Simulation summary

We ran r²SCAN on CsInSnTe4 [I-4] and found that its total magnetic moment per atom is 0.00 μ_B/atom.
We ran GGA-PBEsol on NaSi₂BO₆ [No. 78] and found that its total magnetic moment per atom is 0.00 μ_B/atom.
When half-Heusler LiMgSb is calculated with rev-vdW-DF2, the total magnetic moment per atom is 0.00 μ_B/atom.
We ran r2SCAN+D3 on CaHfBr6 [P-31m] and found that its total magnetic moment per atom is 0.00 μ_B/atom.
We ran HSE on GaSe [No. 160] and found that its total magnetic moment per atom is 0.00 μ_B/atom.
When KBaTiTaO6 [R3m] is calculated with r²SCAN, the total magnetic moment per atom is 0.00 μ_B/atom.
When Ge2SiH [P1] is calculated with r2SCAN+rVV10, the total magnetic moment per atom is 0.00 μ_B/atom.
We ran HSE on CsZnBO3 [P213] and found that its total magnetic moment per atom is 0.00 μ_B/atom.
We ran r2SCAN+rVV10 on AgScO₂ [No. 194] and found that its total magnetic moment per atom is 0.00 μ_B/atom.
We ran r2SCAN+rVV10 on CaYPt2P2 [P-6m2] and found that its total magnetic moment per atom is 0.00 μ_B/atom.
We ran r2SCAN+rVV10 on Al₂TeSe₄ [No. 87] and found that its total magnetic moment per atom is 0.00 μ_B/atom.
When BiGeVO₆ [No. 149] is calculated with r2SCAN+rVV10, the total magnetic moment per atom is 0.00 μ_B/atom.